Calculated properties

At the HSE06 level, Y on Al's site next to Y on Al's site in wurtzite AlN in P63mc (charge -1, spin 1/2, about Cs symmetry) shows a net spin on all the Al atoms of 0.24 electrons, a net spin on all the N atoms of 0.28 electrons and a net spin on all the Y atoms of 0.48 electrons.